{"compound": "BaSm2NiO5", "space_group": "Immm", "method": "r2SCAN+U", "largest local spin moment inside an atomic sphere, neglecting 4f moments [Bohr magnetons]": 1.61}